Calculated properties

GGA-PBEsol run on AlGaO₃ (R3c, no. 161) finished: mean high-frequency relative permittivity = 3.801, directionally averaged long-wavelength refractive index = 1.950, birefringence Δn (ne − no) = -0.029
SevenNet-0 (machine-learned potential) run on MnCuInAl(1 1 0) (P4mm, no. 99), slab thickness = 6.3 Å finished: surface energy σ = 0.95 J m⁻²
GGA-PBE run on In₁₀Al₂AsPSb₁₀ (P1, no. 1) finished: V/N = 34.1 Å3/atom
GGA-PBEsol run on RuPdGeSi (P21), (100) surface, 9.6 Å film finished: work function Φ = 4.42 eV